DFT results

Calculations on AlIn5WO12 [P1, #1] with r2SCAN yield an energy of mixing from Al6WO12 and In6WO12 in the R-3 structure of 16.55 meV/atom.